Relaxed structures from a DFT study of the reaction Si3H8* → SiH3SiH2* + SiH3* on Si-terminated PtSi(011) (axes b < a < c) precovered with 3.8 CH2CHCH2 per nm²

They can include metastable forms and reference structures, such as a clean host or a free molecule. Learned potentials proposed many of the starting structures, and made any amorphous part.

A slab (C18H30Pt48Si48), relaxed in rev-vdW-DF2 with the first 48 atoms held:
144
Lattice="13.2958 0 0 -5.9615 11.8844 0 0 0 27.5" pbc="T T F"
Si 6.135 1.099 6
Si 12.101 1.52 6
Si 1.321 4.07 6
Si 7.286 4.491 6
Si -3.494 7.041 6
Si 2.472 7.462 6
Si 4.988 10.012 6
Si -2.342 10.433 6
Pt 3.877 0.831 6.859
Pt 8.06 2.352 6.859
Pt -0.938 3.802 6.859
Pt 3.245 5.323 6.859
Pt 7.544 6.773 6.859
Pt -1.569 8.294 6.859
Pt 2.729 9.744 6.859
Pt 6.912 11.265 6.859
Pt 10.164 0.376 7.21
Pt 1.167 1.826 7.21
Pt 5.35 3.347 7.21
Pt 9.648 4.797 7.21
Pt 0.535 6.318 7.21
Pt 4.834 7.768 7.21
Pt -4.279 9.289 7.21
Pt 0.019 10.739 7.21
Si 7.906 0.108 8.069
Si 10.422 2.658 8.069
Si 3.091 3.079 8.069
Si 5.607 5.629 8.069
Si -1.723 6.051 8.069
Si 0.793 8.601 8.069
Si 6.758 9.022 8.069
Si -4.021 11.572 8.069
Si 4.608 0.151 9.099
Si 7.124 2.701 9.099
Si -0.206 3.122 9.099
Si 2.31 5.672 9.099
Si 8.275 6.093 9.099
Si -2.505 8.643 9.099
Si 3.461 9.065 9.099
Si 5.977 11.615 9.099
Pt 0.567 0.984 9.958
Pt 4.866 2.433 9.958
Pt 9.049 3.955 9.958
Pt 0.051 5.405 9.958
Pt 4.234 6.926 9.958
Pt 8.533 8.376 9.958
Pt -0.58 9.897 9.958
Pt 3.719 11.347 9.958
Pt 11.193 1.958 10.247
Pt 5.782 9.409 10.243
Pt 6.963 0.448 10.255
Pt 2.127 3.448 10.252
Pt 6.336 4.931 10.253
Pt -2.689 6.408 10.27
Pt 1.563 7.904 10.292
Pt -3.28 10.871 10.295
Si 8.939 1.64 11.047
Si 6.506 7.253 11.018
Si 2.843 1.307 11.117
Si -1.955 4.268 11.073
Si 4.09 4.628 11.143
Si -0.689 7.599 11.071
Si 7.778 10.559 11.098
Si 1.728 10.186 11.223
Si 8.039 4.148 12.243
Si -0.436 1.191 12.293
Si 5.445 1.659 12.265
Si 0.703 4.651 12.323
Si 3.151 7.229 12.339
Si 9.189 7.572 12.271
Si -1.66 10.144 12.261
Si 4.309 10.523 12.363
Pt 5.212 8.348 12.949
Pt 10.512 0.963 12.968
Pt 1.525 2.454 13.025
Pt 5.68 3.941 13.029
Pt 7.268 6.306 13.034
Pt 0.303 11.35 12.978
Pt 7.773 1.894 13.104
Pt 10.011 5.343 13.079
Pt 0.833 6.963 13.09
Pt -1.836 7.833 13.133
Pt -3.945 9.855 13.149
Pt 3.528 0.438 13.233
Pt -1.249 3.381 13.155
Pt 6.678 10.784 13.194
Pt 3.003 4.933 13.275
Pt 2.341 9.435 13.589
Si 1.269 0.173 14.141
Si 9.739 3.059 14.066
Si -1.051 5.697 14.117
Si 5.065 6.135 14.09
Si 7.422 8.571 14.081
Si 3.778 2.737 14.17
Si -0.009 9.197 14.156
Si 2.612 11.775 14.179
H 3.378 7.674 15.321
C 3.078 8.707 15.527
H 3.977 9.334 15.621
H -1.846 9.207 15.715
H -1.117 11.654 15.796
C -0.788 9.48 15.892
C 0.94 0.644 15.976
H 0.001 1.222 15.99
C 9.543 2.739 16.049
C -0.88 5.48 16.017
H 8.221 7.091 15.982
C 7.492 7.912 15.994
C 8.949 0.276 16.131
H 10.954 1.096 16.118
C 5.544 6.283 16.097
H 1.767 1.34 16.205
C 9.892 1.352 16.163
H -0.706 4.401 16.183
H 6.22 5.423 16.186
H 8.517 3.001 16.341
H 10.228 5.585 16.309
C 6.138 7.564 16.318
H 0.015 6.017 16.371
C -0.726 10.862 16.448
H 7.955 0.486 16.549
H 10.286 3.424 16.478
H 7.863 8.801 16.519
H 3.4 11.213 16.503
H 4.596 6.122 16.625
H 5.477 8.384 16.609
H -0.372 8.734 16.584
C -2.117 5.951 16.716
C 2.258 8.75 16.745
C -5.053 11.408 16.952
H 2.211 6.66 17.147
H 1.932 9.732 17.104
H -4.108 10.865 17.089
C 1.917 7.666 17.462
H 6.214 11.56 17.565
C -2.154 6.8 17.748
C 7.169 11.036 17.66
C -0.278 11.197 17.664
H 5.655 0.348 18.01
H -3.102 7.109 18.194
H -1.243 7.212 18.186
H 1.341 7.745 18.387
H 7.208 10.213 18.375
H 0.108 10.452 18.366
